NO on 4H-SiC(0001) terminated by one OH group per surface Si atom, associative (non-dissociative) adsorption at 1.02 nm⁻² by r2SCAN+rVV10 (remark: not checked against measurements; an idealized termination) -> Ead (negative values indicate attraction to the surface) -0.17 eV
ZrCl₄/a-Al₂O₃ with 7.2 surface OH groups per nm², associative (non-dissociative) adsorption at 0.90 nm⁻² by ωB97M-V//r2SCAN+rVV10 (remark: not checked against measurements; one small patch, and a learned potential made the glass; the surface is metastable, as it has a lower form; a bond of the surface opens) -> Ead (negative values indicate attraction to the surface) -2.81 eV